Task: estimate the r2SCAN+rVV10 result for the reaction O-InMe2* + N2O → O-InMe(OMe)* + N2 (oxidant's insertion; following O-H* + InMe3 → O-InMe2* + CH4; the grafted In is bonded to one O and one OH of the surface) on hydroxylated bixbyite In2O3(111), with 3.4 bridging OH per nm² (1.78 nm² cell).
Answer: newly formed In–O bond distance in the final state 2.08 Å and newly formed C–O bond distance in the final state 1.42 Å